Computed values

Compound & Space group & System & Theory & Remark & Result \\
\hline
Al(CH3CH(CH2)CH3)3 adsorbed on Al-terminated RuAl(100) precovered with 1.2 chd per nm² & - & 1.61 nm² cell, chd: 1,3-cyclohexadiene & RPBE//rev-vdW-DF2 & the same calculation in rev-vdW-DF2 missed its lab check on clean surfaces & energy of adsorption (negative = exothermic) 0.62 eV \\
beta-Si3N4 & P63/m & Ag on Si's site, charge 0, spin 3/2, about Cs symmetry, nucleus: Ag with 4 N at 1.97 to 2.05 Å, part of the defect, 1.97 Å from the atom with the most spin & r2SCAN on HSE06 geometries & transition-metal guests' couplings missed their lab check; the orbital term is left out, and may be large & axial component b of the ¹⁰⁷Ag hyperfine tensor (A$_{∥}$ = A$_{iso}$ + 2b) -5.31 MHz \\
antiparallel-stacked SnS$_{2}$ bilayer (interlayer sliding, AbC AcB → AbC BaC) & - & under 8 GPa of vertical compressive stress, atomic planes lettered upward, capitals mark anions & rev-vdW-DF2 & not checked against measurements & maximum interlayer shear stress 1842 MPa \\
Cl diffusion along the fcc Cu Σ3[1-10](112) STGB & - & - & DFT (r2SCAN) & this method missed its lab check & diffusion barrier of the Cl_CuV_Cu pair along [11-1] 1.12 eV; chlorine interstitial or interstitialcy migration barrier in the [1-10] direction 0.41 eV; chlorine interstitial or interstitialcy migration barrier in the [11-1] direction 0.65 eV \\
Ru2Al3 & I4/mmm & La migration by the vacancy mechanism, on Ru's site, paired with a vacancy of Ru & PBEsol on r2SCAN geometries & not checked against measurements; activation energies built on it missed their lab check & barrier to migration parallel to the (001) plane 3.96 eV; upper limit on the migration energy for diffusion in all three dimensions 8.19 eV; energy of the highest solute–vacancy exchange transition state above the lowest-energy solute–vacancy pair 3.96 eV \\
non-crystalline As$_{2}$Se$_{3}$ & - & reaction As-As + HF → As-F + H-As of one molecule with one As-As bond, one bond chosen as typical (2.52 Å), attacked As coordinated by 2 Se and 1 As, leaving As by 2 Se and 1 As, angles to the bond 93°, 106° & transition-state theory on r2SCAN+rVV10 & not checked against measurements; a learned potential made the glass; the highest of 3 saddles; a higher saddle may lie on the way; no tunnelling or back reaction & log10 prefactor (s⁻¹, incl. ZPE term, 900 °C) 13.4 \\
2H-AlN & - & Ga incorporated on the Al sublattice next to S incorporated on the N sublattice, charge +1, atom: Al with 3 N at 1.85 Å and 1 S at 2.26 Å, 2.3 Å from the defect & r2SCAN ΔSCF & such values missed their lab check, which had only other elements & Al 2p core-electron binding energy shift (ΔCEBE) relative to the pristine lattice 0.69 eV; initial-state contribution to the Al 2p core-level shift relative to the perfect crystal 0.77 eV; final-state term of the Al 2p CLS (referenced to the defect-free bulk) -0.08 eV \\
the reaction Ru(cymene)(chd)* + O* → Ru(cyclo[C(CH(CH3)2)CHCHC(CH2)CHCH])(chd)* + OH* on Ru(0001) precovered with 5.0 O per nm² & - & 1.59 nm² cell, chd: 1,3-cyclohexadiene, cymene: p-cymene & optB88-vdW//rev-vdW-DF2 & the same calculation in rev-vdW-DF2 missed its lab check on clean surfaces' barriers; the clean surface's cell may differ in width & E$_{TS}$(covered) − E$_{TS}$(clean), both relative to the gas phase 0.80 eV \\
clean CoSi$_{2}$(111) surface with Si–Co–Si trilayer termination & - & C atom (bonded to H and 2 C; one of 4 alike) of intact adsorbed benzotriazole, adsorbed at a surface density of 0.91 × 10¹⁴ per cm² & RPBE ΔSCF on r2SCAN+rVV10 geometries & its lab check passed, but had no case like this & C 1s binding energy (referenced to the Fermi level, calibrated to one measured line) 284.55 eV \\
Ta & Im-3m & randomly placed Ag atoms on Ta sites, 12.0 defects per 100 lattice sites & DFT-PBEsol & - & D$_{calc}$ 16.4 g/cm³; relative volume difference from the pristine crystal with the same number of sites (uncertain by 0.5 percentage points or more) -0.7 % \\
amorphous In-Zn oxide (In:Zn = 2:1) & - & O atom (bonded to 4 In at 2.18 to 2.26 Å), defect-free, quenched sample 4 & DFT (r2SCAN) & such values missed their lab check; a learned potential made the glass & C_Q(¹⁷O) 1.95 MHz; η$_{Q}$ 0.42 \\
amorphous In-Ga-Zn oxide (In:Ga:Zn = 2:1:1) & - & O atom (bonded to 2 In and 2 Zn; 3.33 Å from the defect) at an O vacancy (charge +2; the missing O was bonded to 1 In, 2 Ga and 1 Zn; nearest metals In at 1.9 Å, Ga at 2.2 Å, Zn at 2.2 Å, Ga at 2.3 Å and Zn at 2.9 Å) & DFT (r2SCAN) & not checked against measurements; a learned potential made the glass; without the cell's charged background, about 0.2 eV higher per unit of positive charge; with the core hole its sign may differ & ΔE$_{B}$(O 1s, initial state) with respect to the pristine-film O average 1.00 eV; O 1s binding energy shift without final-state effects, relative to the same atom in the absence of the defect 0.34 eV \\